First-principles data

The etch step (*Si)GeHF2 + HCl(g) → *SiH + GeHClF2(g) (HCl breaking the last Ge-Si back bond) on slab of Si(111) whose top-layer atoms are each capped with one H (computational cell spanning 1.15 nm² in the surface plane) was studied in transition-state theory on r2SCAN+rVV10 (remark: this method missed its lab check on barriers), where its log10 of the forward rate per vacant site (s⁻¹) from the gas at a reactant partial pressure of 1 Torr and 25 °C equals -20.3, its log10 of the forward rate per vacant site (s⁻¹) from the gas at a reactant partial pressure of 1 Torr and 250 °C equals -10.5, its log10 of the forward rate per vacant site (s⁻¹) from the gas at a reactant partial pressure of 1 Torr and 600 °C equals -5.2, its decadic logarithm of the barrier-crossing rate constant in s⁻¹ from the adsorbed state at 25 °C equals -14.9, its decadic logarithm of the barrier-crossing rate constant in s⁻¹ from the adsorbed state at 250 °C equals -3.5 and its decadic logarithm of the barrier-crossing rate constant in s⁻¹ from the adsorbed state at 600 °C equals 2.5.
Within transition-state theory on HSE06-D3(BJ)//r2SCAN+rVV10 with a ωB97M-V cluster correction, the etch step (*O)SiF3 + H2S(g) → *OH + SiF3(SH)(g) (H2S breaking the last Si-O back bond; once the site has reacted with 2 HF) on (101)-oriented α-cristobalite SiO2 with 4.9 single surface silanol groups per square nanometer (computational cell spanning 1.63 nm² in the surface plane) (remark: r2SCAN+rVV10 missed its lab check on barriers) is found to have a log10 of the forward rate per vacant site (s⁻¹) from the gas at a reactant partial pressure of 1 Torr and 25 °C of -25.2, a log10 of the forward rate per vacant site (s⁻¹) from the gas at a reactant partial pressure of 1 Torr and 250 °C of -13.8, a log10 of the forward rate per vacant site (s⁻¹) from the gas at a reactant partial pressure of 1 Torr and 600 °C of -7.6, a decadic logarithm of the barrier-crossing rate constant in s⁻¹ from the adsorbed state at 25 °C of -22.5, a decadic logarithm of the barrier-crossing rate constant in s⁻¹ from the adsorbed state at 250 °C of -8.1 and a decadic logarithm of the barrier-crossing rate constant in s⁻¹ from the adsorbed state at 600 °C of -0.4.